Q: What does r2SCAN give for ordered Sn0.3Ge0.4Si0.3 (space group Cm) (-2% biaxial strain in the (001) plane)?
A: The D(E) averaged from about 0.2 eV below to about 0.2 eV above EF is 0.058 states/eV per atom, the elastic strain energy is 8.991 meV atom⁻¹ and the mean in-plane stress (negative in compression) is -2.801 GPa.

Q: What does PBEsol give for In2TlLiC2 (space group P-6m2)?
A: The c33 is 54.97 GPa and the c44 is 12.13 GPa.

Task: estimate the HSE06@PBE result for Sr2HfZrO6 (space group Fm-3m).
Answer: calculated minimum direct band gap 5.394 eV

Task: estimate the TPSS result for AlPN2 (space group R3m).
Answer: calculated band gap 0.39 eV

Task: estimate the PBE result for ordered LiTa0.5Nb0.5O3 (space group R-3) (remark: doubtful: it includes the strain energy of another functional's geometry).
Answer: formation enthalpy -2.65 eV per atom

Task: estimate the PBE result for defect chalcopyrite ZnGa2Se4 (space group I-4) (+1% biaxial strain in the (001) plane).
Answer: electron effective mass m* 0.13 m0

Task: estimate the PBEsol+U result for FePI (space group Pmn2_1) (-1% uniaxial strain along [010]).
Answer: elastic strain energy 0.737 meV atom⁻¹ and applied uniaxial stress (σ > 0 for tension) -1.339 GPa

Task: estimate the r2SCAN result for ordered NbW0.5Mo0.5O4 (space group Pmmm) (remark: doubtful: it includes the strain energy of another functional's geometry).
Answer: formation enthalpy -2.30 eV per atom

Task: estimate the r2SCAN result for Pb3Ru2 (space group P-4c2) (on the lattice of Ru2Sn3) (remark: doubtful: the gap is so narrow that the bands may be crossed or inverted).
Answer: calculated band gap 0.13 eV

Q: What does r2SCAN give for B2 RuV (space group Pm-3m) (+2% biaxial strain in the (001) plane)?
A: The D(E) averaged from about 0.2 eV below to about 0.2 eV above EF is 1.552 states/eV per atom, the mean carrier speed at the Fermi energy is 3.017 10⁵ m/s, the elastic strain energy is 9.828 meV atom⁻¹ and the mean in-plane stress (negative in compression) is 5.299 GPa.

Q: What does rVV10 give for WTaSSe3 (space group P3m1)?
A: The D(E) averaged from about 0.2 eV below to about 0.2 eV above EF is 0.435 states/eV per atom.

Task: estimate the PBEsol result for InSbSeTe2 (space group Imm2).
Answer: d_max from In to its first coordination shell 3.165 Å